Computed values

Q: What does DFT-r2SCAN give for a V$_{\mathrm{Hf}}$-V$_{\mathrm{O}}$ pair in zircon-type HfSiO$_{4}$ (charge 0) (remark: such values missed their lab check, which had only other elements; the frozen core may make Hf's shifts 10 to 20% too large)?
A: The initial-state chemical shift of the hafnium 4f binding energy for one atom 3.0 Å from the centre of the defect, referenced to the perfect lattice is -0.09 eV, the initial-state chemical shift of the hafnium 4f binding energy for one atom 3.5 Å from the centre of the defect, referenced to the perfect lattice is -0.77 eV and the initial-state chemical shift of the hafnium 4f binding energy for one atom 3.7 Å from the centre of the defect, referenced to the perfect lattice is -0.40 eV.